Simulation summary

V4Cr2N3 (vanadium chromium nitride) (No. 5)
functional: PBEsol
average nearest-neighbor distance at the 3-coordinate Cr site: 1.938 Å